ScCuBa$_{2}$O$_{4}$ (space group P4/mmm, No. 123), (210) surface plane / DFT-r2SCAN / surface energy: 1.00 J/m²